Computed values

CGeSi6 (space group P3m1) by DFT (PBE) => density of states within about 0.2 eV of the Fermi level 0.099 states/eV per atom